Computed values

Within AM05, V_Sb (q = 0) (site 4 of 6) in In4GaAlSb6 in P3m1 (36-site supercell, all Δμ = 0 relative to the elemental phases) (remark: doubtful: it includes the strain energy of another functional's geometry) is found to have an E_f of 2.53 eV.
V_Mg (q = 0) in CaMgCu in P31m (27-site supercell, all Δμ = 0 relative to the elemental phases) was studied in r2SCAN, where its E_f equals 1.07 eV.
Within r2SCAN, a neutral In-on-P antisite (next to 4 In) in In5GaP2As4 in P3m1 (36-atom cell, from the pure elements) (remark: doubtful) is found to have an E_f of 2.51 eV.
Within PBEsol, N_i (q = 0) in Hf3ZrN2 in P-3m1 (36-site supercell, all Δμ = 0 relative to the elemental phases) is found to have an E_f of -3.78 eV.
Within PBEsol, Nb_i (q = 0) in NaBaNb2O6 in Cmmm (30-site supercell, all Δμ = 0 relative to the elemental phases) is found to have an E_f of 3.23 eV.
V_Zn (q = 0) (site 3 of 4) in CdZn2Se2Te in Cm (36-site supercell, all Δμ = 0 relative to the elemental phases) was studied in SevenNet-0 (machine-learned potential), where its E_f equals 1.87 eV.
Within HSE06, a neutral Cd vacancy (site 3 of 3) in CsLiCd3O4 in Cm (27-atom cell, from the pure elements) (remark: doubtful: it includes the strain energy of another functional's geometry) is found to have an E_f of 5.01 eV.
Within r2SCAN, Ni_Pt (q = 0) (next to 7 Ni and 5 Pt) in Pt7Ni5 in P2/m (24-atom host supercell, Pt-rich regime) is found to have an E_f of 0.39 eV.
Within PBEsol, V_Nb (q = 0) (site 1 of 5) in TiNb14Al in P4/mmm (32-site supercell, all Δμ = 0 relative to the elemental phases) is found to have an E_f of 2.62 eV.
V_W (q = 0) (14-fold site) in WMoCr in P3m1 (36-site supercell, all Δμ = 0 relative to the elemental phases) was studied in LDA (remark: doubtful: it includes the strain energy of another functional's geometry), where its E_f equals 3.92 eV.
Within r2SCAN, V_P (q = 0) in La6SiP2S3 in C2/m (36-site supercell, all Δμ = 0 relative to the elemental phases) is found to have an E_f of 4.34 eV.
A neutral As-on-P antisite in Ga3PAs2 in C2221 (24-atom cell, from the pure elements) was studied in r2SCAN+D3(BJ) (remark: doubtful: it includes the strain energy of another functional's geometry), where its E_f equals 0.12 eV.
Zn_Cd (q = 0) in CdSnZnO3 in P21/m (24-site supercell, all Δμ = 0 relative to the elemental phases) was studied in rVV10, where its E_f equals 0.03 eV.
Within r2SCAN, H_i (q = 0) in MnPdP in P-62m (27-site supercell, all Δμ = 0 relative to the elemental phases) (remark: doubtful) is found to have an E_f of 0.84 eV.
Within PET-MAD-S 1.6 (machine-learned potential), a neutral La vacancy in LaCu4In in F-43m (24-atom cell, from the pure elements) is found to have an E_f of 2.58 eV.
A neutral Se vacancy (next to 4 Mg) in Mg2Zn3SSe4 in R3m (40-atom cell, from the pure elements) was studied in r2SCAN+D3(BJ), where its E_f equals 4.33 eV.